DFT results

| Formula | Symmetry | Case | Functional | Remark | Result |
|---|---|---|---|---|---|
| indium substituting for silicon near the interface of amorphous SiO2 on amorphous InGaZnO4 | - | 0.9 Å into the amorphous SiO2 from interface 2, at a site bonded to 4 O | HSE | one site in one model; shallow levels aren't counted; includes a wider rearrangement of the stack | stable charge state at the VBM of amorphous InGaZnO4 1 e; defect charge state with the Fermi level at the conduction band edge of amorphous InGaZnO4 -1 e |
| BPSG dielectric containing three boron and two phosphorus atoms per 14 silicon atoms (represented by Si28B6P4O75) | - | reaction B-O + H2S → B-SH + H-O of one molecule with one B-O bond, at one 1.37 Å bond picked for a low transition state, with the attacked B bonded to 3 O, and the leaving O to 1 B and 1 Si at an angle of 127° to the bond | r2SCAN on r2SCAN+rVV10 geometries | not checked against measurements; the glass is a bond-switching model | encounter complex energy relative to the infinitely separated molecule and glass 0.18 eV |
| ordered Hf0.5Zr0.5O2 | No. 7 | La incorporated on the Hf sublattice next to Y incorporated on the Hf sublattice, polar orthorhombic phase, Hf and Zr in alternate (001) planes, charge 0, atom: Y with 8 O at 2.10 to 2.60 Å, part of the defect | r²SCAN | - | ground-state q_Bader(Y) 2.22 e |
| cubic OsAl | No. 221 | vacancy-mediated migration of Mo, on Al's site, paired with a vacancy of Al | optB86b-vdW on r2SCAN geometries | the same calculation in r2SCAN missed its lab check | activation energy of diffusion at a fixed vacancy concentration 4.65 eV |
| bixbyite yttria | - | N incorporated on the O sublattice next to an Y monovacancy, charge +1, spin 1/2, on the Y site with 6 O at a mean 2.28 Å, about C1 symmetry, nucleus: Y with 6 O at 2.22 to 2.43 Å, 3.62 Å from the atom with the most spin | PBEsol on HSE06 geometries | the isotropic part lacks core polarization | A_iso(⁸⁹Y) 1.27 MHz; ⁸⁹Y dipolar hyperfine coupling constant T (A∥ = A_iso + 2T) -0.10 MHz |
| rutile GeO2 | P42/mnm | vacancy of O, net spin 0 μB at charge +2 and 1 μB at charge +1 | HSE06 + one-dimensional multiphonon theory | one charge is never the lowest (negative U); from an extrapolated curve; near or past the s-wave limit, so it only shows fast capture; such values missed their lab check badly, and real capture can be far faster | direct MPE electron capture cross section at 300 K (initial charge +2) 6.4e-12 cm²; direct MPE electron capture cross section at 150 K (initial charge +2) 1.4e-11 cm²; direct MPE electron capture cross section at 450 K (initial charge +2) 3.8e-12 cm²; electron capture coefficient Cn at 300 K by direct multiphonon capture, initial charge state +2 0.00014 cm³/s; apparent activation energy for thermally activated electron capture, from σn(T) near 300 K, capture at charge +2 -0.03 eV |
| clean anatase-TiO2(101) slab | - | surface Ti atom (bonded to 5 O, and to I of the adsorbate; 0.8 Å below the adsorbate-free surface's top heavy atom; one of 3 alike) beside intact adsorbed HfI4, coverage 0.86 per nm² | HSE06 ΔSCF on r2SCAN+rVV10 geometries | its lab check passed, but had no case like this; its calibration, in a metal, may not carry over; less sure, as electrons probably drifted into a level that the hole pulls down; less sure for a transition metal in a compound | binding energy Eb of the titanium 2p3/2 level with respect to the vacuum level of the surface without adsorbates (calibrated to one measured line) 463.19 eV |
| monoclinic hafnia | No. 14 | Rh incorporated on the Hf sublattice, charge 0, spin 1/2, about C1 symmetry, nucleus: Rh with 6 O at 1.91 to 2.17 Å, part of the defect and with the most spin | HSE | - | net spin within the atom's Voronoi cell 0.755 electrons; Ns↑ − Ns↓ in the atom's PAW sphere 0.003 electrons; site-projected net spin of p character (PAW sphere) 0.004 electrons; d contribution to the site's PAW-sphere spin magnetisation 0.734 electrons |
| pristine palladium (111) substrate | - | N atom (in H3N2; bonded to H and N, and to Pd of the surface) of the adsorbed product of the step N2H4 → NHNH2* + H* (N2H4 dissociates at a bond to H), coverage 0.95 per nm² | r2SCAN ΔSCF on r2SCAN+rVV10 geometries | not checked against measurements; the product may have lower forms | EB(N 1s) + Φ(adsorbate-free surface) − EB(N 1s, N bonded to 2 H and N in N2H4 gas) -2.65 eV; initial-state term of ΔEB(N 1s) relative to N bonded to 2 H and N in gaseous N2H4 (adsorbate-free work function φ added to the surface EB) 2.12 eV; screening contribution to the N 1s binding energy shift with respect to N bound to 2 H and N in gaseous N2H4 (adsorbate-free surface work function added) -4.77 eV |
| diffusion of the interstitial H along the (112)[1-10] symmetric tilt grain boundary in C11b MoSi2 | - | - | r²SCAN | not checked against measurements | defect segregation energy, E_seg, from the MoSi2 bulk to the boundary (negative for attraction) -0.90 eV |
| CH3CH2I* → C2H5* + I*, Rh(111), 2.5 Me-amd nm⁻² precoverage | - | 1.57 nm² cell, Me-amd: N,N'-dimethylacetamidinate | harmonic transition-state theory on r2SCAN+rVV10//rev-vdW-DF2 | the same calculation in rev-vdW-DF2 missed its lab check on clean surfaces' barriers; the slab's lower magnetic state isn't used | log10 of the rate constant of the forward reaction in s⁻¹ at 200 °C 9.3; log10 of the rate constant of the forward reaction in s⁻¹ at 300 °C 9.8; log10 of the rate constant of the forward reaction in s⁻¹ at 400 °C 10.2; 300 °C reverse rate constant per site at unit coverages, log10(k/s⁻¹) -5.2 |
| zircon-type ZrSiO4 | - | Ru incorporated on the Si sublattice | HSE | a charge may not be stable; a further charge may be stable; the carriers may be the host's own | q_min (lowest stable charge state) -4 e |